{"compound": "non-crystalline In–Ga–Zn oxide with [In]:[Ga]:[Zn] = 3:1:2", "system": "In atom (with a share of the trapped electrons; neighbours O at 2.06, 2.15 and 2.16 Å; nearest metal In at 2.87 Å; 1.28 Å from the defect) at an O vacancy holding one H (charge -1; as H on metal; the missing O was bonded to 2 In and 2 Zn; nearest metals In at 1.3 Å, In at 1.7 Å, In at 2.8 Å, Zn at 3.8 Å and Ga at 3.8 Å)", "method": "LAK on r²SCAN geometries", "remark": "such values missed their lab check, which had only other elements; a learned potential made the glass; metals trap two of the electrons, and in HSE06 such forms are almost never as stable as charge +1", "quadrupole coupling constant C_Q of ¹¹⁵In [MHz]": 379, "quadrupolar asymmetry parameter η_Q": 0.57}
{"compound": "Cu dissolved interstitially in a-Si:H with 10% H", "system": "total charge +1, sample mean over the set of cells", "method": "r²SCAN+rVV10 on r²SCAN geometries", "remark": "not checked against measurements; a learned potential made the glass", "overall barrier to travel 10 Å from the most stable position [eV]": 1.13}
{"compound": "bare Al(111) following oxygen adsorption, 10.9 × 10¹⁴ cm⁻² O added", "system": "reaction 1/2 O2(g) → O(surface), cell area 0.83 nm²", "method": "RPBE//r²SCAN+rVV10", "remark": "r2SCAN+rVV10 missed its lab check", "ΔE_r averaged over coverage from 0 to this value [eV]": -4.18, "mean energy change of the reaction on going from 7.3 nm⁻² to this coverage [eV]": -4.32}
{"compound": "step HF* + O* → OH* + F* on the (111) facet of Mo", "method": "RPBE//rev-vdW-DF2", "remark": "not checked against measurements", "energy of reaction with all species adsorbed separately [eV]": -1.15}
{"compound": "O vacancy with 2 neighboring O replaced by 2 N, near the a-HfO2/a-InGa3Zn2O8 interface", "system": "d_int = 0.2 Å (in a-HfO2, from interface #1)", "method": "HISS", "remark": "one site in one model; the glass itself may hold the carrier; includes a wider rearrangement of the stack; the defect moves or rebonds away from this site; the same calculation in HSE06 missed its lab check", "thermodynamic charge-state transition energy (+3/+2) measured from the valence band top of amorphous InGa3Zn2O8 [eV]": 3.19}
{"compound": "missing oxygen atom in amorphous In-Ga-Zn oxide with In, Ga and Zn in the atomic ratio 4:2:3", "system": "structure 4, 168 atoms per cell, E_F = E_C, μ = ½E(O2)", "method": "HISS", "remark": "a learned potential made the glass; not checked against measurements", "formation energy of the most favorable site in the +2 charge state [eV]": 2.94, "formation energy of the most favorable site in the 0 charge state [eV]": 2.92}
{"compound": "gas-phase reaction Rh(EtCp)(C2H4)2 → Rh(C2H4)2 + EtCp", "method": "r²SCAN-D4//PBE0-D3(BJ)", "remark": "not checked against measurements", "bond dissociation enthalpy at 298 K [kJ mol⁻¹]": 330.5}
{"compound": "freestanding anatase-phase (I41/amd) TiO2 nanosheet with (112) faces and 6 cation layers", "system": "HF uptake: 1 per 29 Å² per face", "method": "LDA on r²SCAN+rVV10 geometries", "remark": "not checked against measurements; these methods wrongly put other TiO2 phases below rutile", "relative energy (bulk P42/mnm rutile plus free HF at 0 K taken as zero) [meV per cation]": -9.9, "bulk transformation energy from rutile (P42/mnm) to the polymorph from which the slab was cut [meV per cation]": -35.8}
{"compound": "Cl2 adsorbed on Ir(111), with a quarter layer of O in fcc hollows (2×2)", "system": "coverage 0.98 per nm², intact", "method": "r²SCAN+rVV10", "remark": "at best metastable, as a reacted form is lower in r2SCAN+rVV10", "shortest Cl(adsorbate)-Ir(surface) bond length [Å]": 2.29, "largest Cl-Cl bond length change, adsorbed minus free molecule [Å]": 0.249}
{"compound": "Ca-Hf co-doped wurtzite AlN with 16.7% Ca and 16.7% Hf on the cation sites", "system": "(0001) film, ε_xx = ε_yy = +1%, single SQS cell (Al32Ca8Hf8N48), single ferroelectric domain", "method": "LDA", "remark": "the same calculation in r2SCAN+rVV10 missed its lab check", "effective thin-film piezoelectric coefficient d33,f (substrate-clamped, along the surface normal) [pm/V]": 11.80}
{"compound": "the gas-phase dissociative electron attachment e⁻ + Zr(NEt2)2 → Zr(NEt2)⁻ + NEt2", "method": "r²SCAN-D4//ωB97X-D3(BJ)", "remark": "not checked against measurements; a ground state's spin is unsure", "0 K thermochemical limit for the reaction [eV]": 3.22}
{"compound": "polar orthorhombic (Pca21) HfO2 with Ce on 37.5% of the cation sites", "system": "zero stress, single Hf20Ce12O64 SQS, single domain, axis 1 ∥ long axis, axis 3 ∥ P (fluorite reference)", "method": "r²SCAN+rVV10", "remark": "not checked against measurements; the polar phase is strongly distorted", "piezoelectric modulus e31 [C/m²]": 2.86, "piezoelectric modulus e32 [C/m²]": 1.69, "piezoelectric modulus e15 [C/m²]": 0.11, "piezoelectric modulus e24 [C/m²]": 0.78}
{"compound": "clean (100)-oriented TiN surface", "system": "reaction MoF6 → MoF6* (between the inhibitors) at a full inhibitor layer of ethanol (bound by EtOH → C2H5O* + ½ H2; 6.7 per nm²), lateral cell area 1.78 nm², under 10 Pa of gas", "method": "transition-state theory on optB88-vdW//r²SCAN+rVV10", "remark": "not checked against measurements; each molecule is taken to wait as the bound ion; from a constrained structure, not a true saddle; its electronic state is in doubt; the adsorbed precursor is ionized, so this holds only at about one per cell; the top may be a constrained point on the way into the layer; with estimated vibrations", "Arrhenius activation energy for reaction from the adsorbed state (400 °C) [eV]": 1.21, "base-10 logarithm of the unimolecular rate constant from the adsorbed state in s⁻¹ at 400 °C": 3.1, "log10(r_fwd / s⁻¹) per site at 400 °C, reverse reaction neglected": 2.1}
{"compound": "silanol-terminated SiO2(101) in the α-cristobalite structure, α_OH = 4.9 OH/nm² (single silanols only)", "system": "reaction O-HfCl3* + O → O-HfOCl2* + Cl (ligand's substitution by a radical; following O-H* + HfCl4 → O-HfCl3* + HCl; the grafted Hf is bonded to one O and one OH of the surface), surface supercell of 1.63 nm²", "method": "rev-vdW-DF2//r²SCAN+rVV10", "remark": "not checked against measurements", "energy change on going from the separated reactants to the separated products [eV]": -0.14}
{"compound": "the gas-phase dissociation AlHF2 → AlF2 + H", "method": "CCSD(T)//ωB97X-D3(BJ)", "remark": "not checked against measurements", "bond strength (BDE, 0 K) [eV]": 3.67}
{"compound": "aqueous oxidation of the Si-P bond of SiH2(OH)-PH2 (a cluster model of phosphorus-doped silicon) by peracetic acid", "system": "stepwise oxidative pathway, 1 M etchant, 3 added explicit waters", "method": "ωB97M-V/SMD//B3LYP-D4", "remark": "this method missed its lab check; no saddle was found, so a constrained structure stands in for it", "electronic energy at the third saddle point (breaking Si···O bond, transfer of H) with the separated reactants taken as zero [kJ mol⁻¹]": -318.1}
{"compound": "polar orthorhombic (Pca21) ZrO2 with Y on 3.12% of the cation sites and Nb on 3.12% of the cation sites", "system": "stress-free, one quasi-random Zr30YNbO64 cell", "method": "r2SCAN", "average low-frequency dielectric constant at constant strain": 26.4, "clamped static relative permittivity along a (long axis)": 22.2, "ε_b at fixed strain (static)": 28.6, "static k value along the polar c axis at fixed strain": 28.3}
{"compound": "gaseous WOF", "system": "name: fluorooxotungsten", "method": "ωB97M-V without VV10//ωB97X-D3(BJ)", "dipole moment μ [D]": 1.59}
{"compound": "W/NiSi(010) (single adatom, clean surface, Pnma setting with b shortest)", "method": "transition-state theory on rev-vdW-DF2 with r²SCAN+rVV10's prefactor", "remark": "the same calculation in r2SCAN+rVV10 missed its lab check on barriers; the thin slab distorts; the surface is metastable, as it has a lower form", "per-path rate constant for hopping in the lowest-barrier direction at 25 °C [s⁻¹]": 4.9e-30, "per-path rate constant for hopping in the lowest-barrier direction at 100 °C [s⁻¹]": 1.4e-21, "per-path rate constant for hopping in the lowest-barrier direction at 250 °C [s⁻¹]": 6.3e-12, "per-path rate constant for hopping in the lowest-barrier direction at 400 °C [s⁻¹]": 1.4e-06}
{"compound": "oxygen interstitial in a-In2O3", "system": "peroxo species when q = 0, r(O–In) = 2.13, 2.21 Å and, for the partner atom, r(O′–In) = 2.18, 2.28 Å", "method": "DD-PBE0", "remark": "a learned potential made the glass; not checked against measurements, and a related check on crystals missed; a single hole may be bound too weakly; one site in one model", "effective correlation energy U [eV]": -0.96}
{"compound": "gaseous B(CH2Ph)Cl2", "system": "name: (benzyl)dichloroborane", "method": "r²SCAN-D4//ωB97X-D3(BJ)", "IE_ad [eV]": 8.46}
{"compound": "Ge(OH)⁻ formation by electron attachment to gas-phase GeCl(OH) with loss of a neutral chlorine atom", "method": "ωB97M-V//ωB97X-D3(BJ)", "remark": "not checked against measurements", "0 K thermochemical limit for the reaction [eV]": 3.77}
{"compound": "bare (0001)-oriented ruthenium surface", "system": "C atom (bonded to 3 C and Ru; one of 3 alike) of intact adsorbed (2,4-dimethylpentadienyl)(ethylcyclopentadienyl)ruthenium, adsorbed at a surface density of 0.99 × 10¹⁴ per cm²", "method": "RPBE ΔSCF on r²SCAN+rVV10 geometries", "remark": "not checked against measurements; partly dissociated, with a bond stretched by over 18%", "core-level C 1s binding-energy shift (relative to C bonded to 3 C and Ru in gaseous Ru(EtCp)(dmpd), 1.43, 1.43, 1.50 and 2.15 Å from its heavy neighbours, after adding the adsorbate-free surface's work function) [eV]": -0.46}
{"compound": "adsorbed C atom on Co/Si-terminated CoSi(100) in the presence of preadsorbed Si (15.4 atoms nm⁻²)", "system": "A = 1.17 nm²", "method": "r²SCAN+rVV10//rev-vdW-DF2", "remark": "the same calculation in rev-vdW-DF2 missed its lab check on clean surfaces; the surface itself rearranges; the slab's lower magnetic state isn't used", "E_f (vs. CH4(g), H2(g)) [eV]": 1.55, "adsorption energy difference from the bare surface (positive if weaker) [eV]": -1.23}